Calculated properties

Rb4SSe [R-3m]; hybrid DFT (HSE06); enthalpy of formation: -1.1 eV/atom
Hf3SnSe6Te2 [Cm], free-standing 2D crystal, thickness 1 layer; rev-vdW-DF2 (remark: doubtful: it includes the strain energy of another functional's geometry); enthalpy of formation: -0.9 eV/atom
LaRuGe3 [I4mm]; hybrid DFT (HSE06) (remark: doubtful: it includes the strain energy of another functional's geometry); enthalpy of formation: -0.7 eV/atom
Ca2Zn3Al [P6_3/mmc]; OFR2 (remark: doubtful: it includes the strain energy of another functional's geometry); enthalpy of formation: -0.3 eV/atom
Ba3SrAg [Pm-3m]; DFT (r2SCAN); enthalpy of formation: -0.1 eV/atom
LaPdSi [I4_1md]; PET-OMAD-S (machine-learned potential); enthalpy of formation: -1.0 eV/atom
CuBiSeTe [R-3m]; DFT (LDA) (remark: doubtful: it includes the strain energy of another functional's geometry); enthalpy of formation: -0.1 eV/atom
Ca2HgI4 [R-3m]; hybrid DFT (HSE06) (remark: doubtful: it includes the strain energy of another functional's geometry); enthalpy of formation: -1.6 eV/atom
Nb3Au [Pm-3n]; MACE-MPA-0 (machine-learned potential); enthalpy of formation: -0.1 eV/atom
LaRhSb2 [P4/nmm]; DFT-PBEsol; enthalpy of formation: -0.9 eV/atom
LaAuGe [P-6m2]; DFT-PBEsol; enthalpy of formation: -0.9 eV/atom
MgCd4S3Te2 [I-4m2]; hybrid DFT (HSE06); enthalpy of formation: -0.8 eV/atom